Calculated properties

With r2SCAN meta-GGA, we obtain for monoclinic Ag-Ga-Al compound AgGa4Al3 (space group C2/m, No. 12) a volume of 17.2 Å³ per atom.
With r2SCAN meta-GGA, we obtain for orthorhombic YFe5B2 (yttrium iron boride) (space group Immm, No. 71) a log moment slope with log volume of 0.74 and a hydrostatic bulk modulus of 167 GPa.
Calculations on monoclinic BaTeF (space group C2/m, No. 12) with r2SCAN+rVV10 yield a mean Bader charge (Ba) of 1.56 e, a mean Bader charge (Te) of -0.70 e and a mean Bader charge (F) of -0.87 e.
Calculations on monoclinic Sr2HfVO6 (strontium hafnium vanadium oxide) (space group C2/m, No. 12) with r2SCAN+U yield a net magnetic moment of 0.00 μB per atom.